Simulation summary

Crystal  Symmetry  Case  Method  Remark  Substitutional energy [eV]
GeSi  Cm  germanium-site bismuth (Bi_Ge) (site 3 of 6), site fraction 1/18  PBEsol  doubtful  1.1